Calculated properties

| Formula | Symmetry | Method | DOS at the Fermi level (SOC included) [per eV per atom] |
|---|---|---|---|
| Ba2Zn4Sn3Ge | P-4m2 | r²SCAN | 0.27 |